Simulation summary

harmonic transition-state theory on RPBE//rev-vdW-DF2 predicts that N2O(a) → N2(a) + O(a) on the Ru(0001) surface with a preadsorbed oxygen density of 9.8 atoms/nm² (1.02 nm² cell) (remark: the barrier may be too high, as the path starts above the reactants' lowest state) has a log10 k_fwd (s⁻¹) at 200 °C of 5.0, a log10 k_fwd (s⁻¹) at 300 °C of 6.2, a log10 k_fwd (s⁻¹) at 400 °C of 7.1, a log10 of the reverse rate constant in s⁻¹ at 300 °C, per site at unit coverages of -10.9 and a log10(reaction probability per collision from the gas) at 300 °C, site blocking by the layer ignored of -9.0.

harmonic transition-state theory on r²SCAN+rVV10//rev-vdW-DF2 predicts that the reaction IrCp(CO)* → Ir(Cp)* + CO* on Ir(100) (remark: the same calculation in rev-vdW-DF2 missed its lab check on barriers; an adsorbate's ring lies on the surface, and has nearly left its metal; an earlier saddle may be higher) has a log10 k_fwd (s⁻¹) at 200 °C of 8.6, a log10 k_fwd (s⁻¹) at 300 °C of 9.2 and a log10 k_fwd (s⁻¹) at 400 °C of 9.6.